bixbyite In2O3 (Ia-3), Mg on In's site next to a vacancy of In, charge -1, spin 1/2, on the In site with 6 O at a mean 2.18 Å and the In site with 6 O at a mean 2.19 Å, about C1 symmetry, nucleus: Mg with 5 O at 2.05 to 2.15 Å, part of the defect, 2.52 Å from the atom with the most spin | HSE06 hybrid DFT | ²⁵Mg NQCC 8.02 MHz | quadrupolar asymmetry parameter η_Q 0.40 | atomic spin population (Voronoi partitioning) 0.000 electrons
MgO, N_{O}–Va_{Mg} pair, charge -2, spin 1/2, about C4v symmetry, nucleus: Mg with 5 O at 2.05 to 2.18 Å and 1 N at 2.09 Å, 2.09 Å from the atom with the most spin, mean of 4 alike | HSE06 hybrid DFT | ²⁵Mg NQCC -6.18 MHz | quadrupolar asymmetry parameter η_Q 0.42 | atomic spin population (Voronoi partitioning) -0.001 electrons | l = 0 projected spin population in the atom's PAW sphere -0.002 electrons | p-orbital spin population in the atom's PAW sphere -0.001 electrons
monoclinic Ga2O3, Mg_{Ga}–H_{i} pair, charge +1, spin 1/2, on the Ga site with 6 O at a mean 2.00 Å, about C1 symmetry, nucleus: Mg with 6 O at 1.97 to 2.18 Å, part of the defect, 2.13 Å from the atom with the most spin | PBEsol on HSE06 geometries | ²⁵Mg NQCC -8.16 MHz | atomic spin population (Voronoi partitioning) -0.003 electrons
4H-SiC (P63mc), Mg on Si's site next to interstitial H, 4H polytype, charge 0, spin 1/2, on the quasi-cubic site of Si, about C1 symmetry, nucleus: Mg with 1 H at 1.75 Å and 5 C at 2.00 to 2.60 Å, part of the defect, 2.07 Å from the atom with the most spin | PBEsol on HSE06 geometries (remark: the sign means little, as η is near 1) | ²⁵Mg NQCC -20.0 MHz
HfZrO4 (Pc), Mg on Hf's site, polar orthorhombic phase, Hf and Zr in alternate (001) planes, charge -1, spin 1/2, about C1 symmetry, nucleus: Mg with 6 O at 2.10 to 2.21 Å, part of the defect, 2.11 Å from the atom with the most spin | PBEsol on HSE06 geometries | ²⁵Mg NQCC 4.87 MHz | atomic spin population (Voronoi partitioning) -0.004 electrons
diamond (C), Mg_{C} defect, charge 0, spin 1, about C3v symmetry, nucleus: Mg with 12 C at 1.83 to 2.56 Å, part of the defect, 1.86 Å from the atom with the most spin | HSE06 hybrid DFT | ²⁵Mg NQCC -30.1 MHz | quadrupolar asymmetry parameter η_Q 0.00 | atomic spin population (Voronoi partitioning) 0.126 electrons | l = 0 projected spin population in the atom's PAW sphere -0.009 electrons | p-orbital spin population in the atom's PAW sphere 0.079 electrons | atomic d spin population ρ_d (PAW sphere) 0.038 electrons
Si, Mg_{Si} defect, charge -1, spin 1/2, about C3v symmetry, nucleus: Mg with 4 Si at 2.49 to 2.66 Å, part of the defect, 2.66 Å from the atom with the most spin | HSE06 hybrid DFT | ²⁵Mg NQCC 14.8 MHz | quadrupolar asymmetry parameter η_Q 0.00 | atomic spin population (Voronoi partitioning) 0.113 electrons | l = 0 projected spin population in the atom's PAW sphere -0.001 electrons | p-orbital spin population in the atom's PAW sphere 0.017 electrons | atomic d spin population ρ_d (PAW sphere) 0.004 electrons
monoclinic HfO2, Mg_{Hf}–Va_{O} pair, charge -1, spin 1/2, on the O site with 3 Hf at a mean 2.08 Å, about C1 symmetry, nucleus: Mg with 6 O at 2.03 to 2.33 Å, part of the defect, 4.15 Å from the atom with the most spin | HSE06 hybrid DFT | ²⁵Mg NQCC 8.01 MHz | quadrupolar asymmetry parameter η_Q 0.16 | atomic spin population (Voronoi partitioning) 0.068 electrons | l = 0 projected spin population in the atom's PAW sphere 0.002 electrons | p-orbital spin population in the atom's PAW sphere 0.002 electrons | atomic d spin population ρ_d (PAW sphere) 0.001 electrons